Calculated properties

monoclinic thallium mercury selenide (Tl2Hg3Se4) (space group C2/c), gap: HSE06, wavelength: 589, thickness: 500; an independent-particle absorption spectrum with spin-orbit coupling (PBE, with HSE06's shift); theoretical height of the onset of absorption above the band gap with spin-orbit coupling: 0.28 eV; spread of the onset of absorption between polarisations with spin-orbit coupling: 0.25 eV; absorption coefficient at 589 nm with spin-orbit coupling: 1.29 per μm; limiting solar efficiency of a film 500 nm thick with spin-orbit coupling: 19.7 %; refractive index at 589 nm with spin-orbit coupling: 4.05; birefringence at 589 nm with spin-orbit coupling: 0.118
tetragonal sodium lutetium oxide (NaLuO2) (space group I41/amd), gap: HSE06, wavelength: 589, thickness: 500; an independent-particle absorption spectrum with spin-orbit coupling (PBE, with HSE06's shift); theoretical height of the onset of absorption above the band gap with spin-orbit coupling: 0.06 eV; spread of the onset of absorption between polarisations with spin-orbit coupling: 0.00 eV; absorption coefficient at 589 nm with spin-orbit coupling: 0.00 per μm; limiting solar efficiency of a film 500 nm thick with spin-orbit coupling: 0.0 %; refractive index at 589 nm with spin-orbit coupling: 1.92; birefringence at 589 nm with spin-orbit coupling: 0.026